DFT results

| formula | symmetry | case | functional | remark | result |
|---|---|---|---|---|---|
| insertion reaction TaF₅ + SiF₂ → Ta(SiF₃)F₄ in the gas phase | - | - | CCSD(T)//ωB97X-D3(BJ) | the same calculation in ωB97M-V missed its lab check on transition metals' reaction enthalpies | reaction enthalpy at 298 K -95.4 kJ/mol |
| amorphous In-Ga-Zn oxide (In:Ga:Zn = 1:1:2) | - | Zn atom (bonded to 3 O at 1.89 to 1.95 Å), defect-free, quenched sample 4 | LAK on r2SCAN geometries | such values missed their lab check; a learned potential made the glass | quadrupole coupling C_Q of ⁶⁷Zn 51.4 MHz |
| Al(C₂H₅)₃ on Al/Sc-terminated Al₃Sc(111) with 6.9 preadsorbed Cl atoms/nm² | - | supercell area of 1.16 nm² | optB88-vdW//rev-vdW-DF2 | the same calculation in rev-vdW-DF2 missed its lab check on clean surfaces; it binds differently on the clean surface | change in adsorption energy from the clean surface (positive if weaker) 0.50 eV |
| bare Ru(0001) | - | reaction Ru(chd)(CO)3 → Ru(chd)(CO)2* + CO* (Ru(chd)(CO)3 = tricarbonyl(1,3-cyclohexadiene)ruthenium) at a full inhibitor layer of butanethiol (bound by BuSH → C4H9S* + ½ H2; 5.7 per nm²), less one molecule per cell,, 1.57 nm² cell | rev-vdW-DF2//r2SCAN+rVV10 | not checked against measurements; other bonds change too; the inhibitors move aside, over an unknown barrier | reaction energy (from the separated reactants to the adsorbed products) -0.91 eV |
| gas-phase EI fragmentation pathway MoBr₂ + e⁻ → MoBr + Br⁺ + 2e⁻ | - | - | B2GP-PLYP-D3(BJ)//ωB97X-D3(BJ) | not checked against measurements | thermochemical threshold energy at 0 K 15.03 eV |
| gaseous HfCl4(C2H4) | - | name: tetrachloro(ethylene)hafnium | ωB97M-V without VV10//ωB97X-D3(BJ) | - | dipole moment 3.27 D |
| gas-phase reaction NH3 + SiCl(OSiH3)3 → HCl + Si(NH2)(OSiH3)3 | - | second reactant: a molecular model of a chloride; surface modeled: silica | PBE0-D3(BJ)//ωB97X-D3(BJ) | not checked against measurements | reaction enthalpy at 298 K 31.6 kJ/mol |
| gaseous SiMe3(OEt) | - | name: ethoxytrimethylsilane | binary-encounter-Bethe (BEB) theory on Hartree-Fock orbitals with an ωB97M-V threshold | not checked against measurements | peak total electron-impact ionization cross section 18.4 Å²; electron energy at the peak of the ionization cross section 76 eV |
| Cl⁻ production by DEA to gas-phase HfCl₃Br with HfCl₂Br as the neutral fragment | - | - | r2SCAN-D4//ωB97X-D3(BJ) | not checked against measurements | thermochemical threshold energy at 0 K 1.67 eV |
| SrIn4 | C2/m | r2SCAN structure, axes b < c < a | PBEsol | - | product ρλ of resistivity and mean free path (constant mean free path, from the conductivity's mean over directions) 22.5 ×10⁻¹⁶ Ω m² |
| cubic Mo | #229 | vacancy-assisted Ni migration, occupying the Mo lattice site, associated with a missing Mo atom | RPBE on r2SCAN geometries | not checked against measurements | migration barrier (in all three dimensions) 1.08 eV; top of the highest hop in which the guest moves (above the lowest guest-vacancy pair) 0.59 eV; solute-vacancy binding energy (positive if they attract) 0.27 eV |
| aqueous [TiO(C2H2O3)(OH)2]²⁻ | - | distorted trigonal bipyramidal, singlet, ligand bound by 1 alcohol O and 1 carboxyl O; ligand, in any protonation state: glycolate | B3LYP-D4/C-PCM with no outer waters | - | bond length from Ti to the ligand's alcohol O 1.953 Å; bond length from Ti to the ligand's carboxyl O 2.171 Å; bond length from Ti to oxo 1.690 Å; shortest bond length from Ti to hydroxide 1.922 Å; longest bond length from Ti to hydroxide 1.944 Å |
| the reaction cyclo[CH2CH2CH2CH2CH2CH2CH2CH2]* → cyclo[CH2CH2CH2CH2CH2CH2CH2CH]* + H* on Cu(111) | - | - | harmonic transition-state theory on optB88-vdW//rev-vdW-DF2 | the same calculation in rev-vdW-DF2 missed its lab check on barriers | log10 of the forward rate constant in s⁻¹ (200 °C) -2.7; log10 of the forward rate constant in s⁻¹ (300 °C) 0.0; log10 of the forward rate constant in s⁻¹ (400 °C) 1.9; log10 of the backward rate constant in s⁻¹ (300 °C, per site at unit coverages) 9.6; log10 of the reaction probability per collision from the gas (300 °C) -9.6 |
| gaseous SiCl3(acac) | - | name: (acetylacetonato)trichlorosilane | ωB97M-V//ωB97X-D3(BJ) | - | change in the cation's energy on relaxing from the neutral's geometry (the cation is in loosely held pieces) -1.04 eV; change in the anion's energy on relaxing from the neutral's geometry -0.51 eV |
| InGaZnO₄ quenched into the amorphous state at 3 K ps⁻¹ | - | Zn atom (bonded to 4 O; 3.89 Å from the defect) at an O vacancy (charge 0; the missing O was bonded to 2 In and 1 Zn; nearest metals Zn at 1.6 Å, In at 1.9 Å, In at 1.9 Å, Ga at 3.3 Å and Zn at 3.6 Å) | r²SCAN | not checked against measurements; a learned potential made the glass; with the core hole its sign may differ | initial-state Zn 1s binding-energy shift (relative to its element's mean in the defect-free film) 0.18 eV; initial-state Zn 1s binding-energy shift (relative to the same atom without the defect) 0.09 eV |
| cleavage of the Si–C bond in Si(OH)₃-CH₂SiH₃ (model cluster for SiC or SiCO) by aqueous HF₂⁻ | - | no further explicit waters, etchant at 1 mol/L, associative path | r2SCAN-D4/SMD//B3LYP-D4 | this method missed its lab check; B3LYP-D4 and ωB97M-V disagree, so the saddle may be misplaced; with so few waters the separated reactants lie too high, so the etchant seems too reactive | Gibbs energy barrier at 25 °C (largest rise from the reactants or any minimum reached first) 117.3 kJ/mol; log10 of the Eyring rate per bond in s⁻¹ (25 °C, 1 mol/L of etchant) -7.8 |
| Rh in place of one Ni atom 3.8 Å below the Si-terminated NiSi2(111) surface | - | - | rev-vdW-DF2 | this method missed its lab check on pure metals | substitution energy (Rh taken from solid Rh, Ni returned to ferromagnetic solid Ni) -0.57 eV |
| β-Si3N4(0001) with 6.0 NH2 and 6.0 NH per nm² | - | etch step (*N)2SiF2 + COF2(g) → (*N)SiF3 + *N(COF) (COF2 breaking the Si-N back bond; once the site has reacted with 1 HF; the site also has a dative bond to *NH2), 1.50 nm² cell | transition-state theory on r2SCAN+rVV10 | this method missed its lab check on barriers | log10 of the rate of crossing the barrier in s⁻¹ (from the gas at 1 Torr, per free site, 25 °C) -11.5; log10 of the rate of crossing the barrier in s⁻¹ (from the gas at 1 Torr, per free site, 250 °C) -6.6; log10 of the rate of crossing the barrier in s⁻¹ (from the gas at 1 Torr, per free site, 600 °C) -3.8; log10 of the rate constant of crossing the barrier in s⁻¹ (from the adsorbed state, 25 °C) -7.7; log10 of the rate constant of crossing the barrier in s⁻¹ (from the adsorbed state, 250 °C) 0.2; log10 of the rate constant of crossing the barrier in s⁻¹ (from the adsorbed state, 600 °C) 4.5 |
| V_O with 2 N substituting for 2 adjacent O, near the amorphous HfO₂/amorphous In₂O₃ interface | - | at a depth of 0.6 Å in amorphous In₂O₃ from interface 1 | HSE06 | one site in one model; a lower structure may be missing; the defect moves or rebonds away from this site; an unsure charge correction; not checked against measurements | passivation reaction energy (negative if exothermic) exchanging atoms with N2 molecules and O2 molecules (Fermi level at mid-gap of amorphous In2O3) 5.11 eV |
| CH₃CHCH₂* → CH₃CHCH* + H* on the Si-terminated (101̄1) surface of hexagonal MoSi₂ | - | - | r2SCAN+rVV10//rev-vdW-DF2 | the same calculation in rev-vdW-DF2 missed its lab check | activation barrier from the adsorbed reactant 0.81 eV; energy of the transition state relative to the gas-phase reactant -0.82 eV |
| gas-phase reaction Al(CH3CH(CH2)CH3)2Cp → AlH(CH3CH(CH2)CH3)Cp + CH3C(CH2)CH3 | - | - | rev-vdW-DF2//PBE0-D3(BJ) | the same calculation in ωB97M-V missed its lab check on main-group barriers | activation enthalpy at 298 K (one step) 106.9 kJ/mol |
| amorphous In-Ga oxide (In:Ga = 1:5) | - | In atom (bonded to 6 O; 2.85 Å from the defect) at interstitial H (charge -1; as a hydroxyl; nearest metals Ga at 2.5 Å, In at 2.5 Å, Ga at 2.5 Å, Ga at 2.8 Å and In at 2.9 Å) | r²SCAN | such values missed their lab check, which had only other elements; a learned potential made the glass; metals trap two of the electrons, and in HSE06 such forms are almost never as stable as charge +1 | quadrupole coupling C_Q of ¹¹⁵In -205 MHz; field-gradient asymmetry η 0.56 |
| germanium dangling bond with three oxygen neighbors close to the interface of nitrided GeO₂ with Ge(001) | - | 5.1 Å into the amorphous GeO2 from interface 1, total charge 0, reaction: Ge• + H2 → Ge-H + H | r2SCAN+rVV10 | one path at one site in one model; a doubtful saddle; no saddle lies above both ends; not checked against measurements | energy of the transition state relative to the neutral dangling bond alone and H2 in the gas 0.92 eV |
| one Bi atom on free-standing monolayer 1H-MoS2 with a 21.8° tilt boundary of pentagons and heptagons, with S-S bonds | - | - | r2SCAN+rVV10 | not checked against measurements; assumes that the spin changes freely | barrier to pass through the sheet from where it lands 2.64 eV |